{"formula": "YScIn₂AlN₅", "sg": "Imm2", "xc": "SevenNet-l3i5 (machine-learned potential)", "remark": "doubtful: the cell and its end members may not have kept one structure", "mixing energy relative to Sc₂In₂AlN₅ and Y₂In₂AlN₅ in the Imm2 structure [meV/atom]": 1.970}